Computed values

When ordered K0.5Li0.5Br (Cmcm) is calculated with HSE06, the calculated Eg is 5.64 eV.
We ran r2SCAN on AuMgO2 (R-3m) and found that its ρ is 8.68 g/cm3, its energy above the convex hull of competing phases is 99 meV/atom, its cohesive energy per atom is 4.16 eV/atom and its total DOS at the Fermi energy is 0.61 per eV per atom.
When MoBeGa2 (I4/mmm) is calculated with r2SCAN with the coupling to phonons, the r2SCAN Sommerfeld coefficient is 0.63 mJ/(mol K²).
We ran r2SCAN on BiTh3O2N2 (P-4m2) and found that its ρ is 9.94 g/cm3, its energy above the convex hull of competing phases is 52 meV/atom, its cohesive energy per atom is 7.02 eV/atom and its total DOS at the Fermi energy is 0.09 per eV per atom.
We ran r2SCAN on ZnBe2K3Sb3 (P-6m2) and found that its ρ is 3.58 g/cm3, its energy above the convex hull of competing phases is 43 meV/atom and its cohesive energy per atom is 2.53 eV/atom.
When Zr5Sb3P (P63/mcm) is calculated with r2SCAN, the cell volume per atom is 21.0 Å3/atom.
When Cd4Pd2MgNa3 (P4/mbm) is calculated with r2SCAN, for the best-conducting or the mean polarisation, the lowest plasmon energy ħω_p (highest-conductivity or averaged polarization) is 7.63 eV.
We ran PBE on Ba3NTe (P63/mmc) and found that its maximum on-site magnetic moment is 0.02 Bohr magnetons, its spontaneous magnetization is 0.03 T and its absolute value of the spin polarization at EF is 22 %.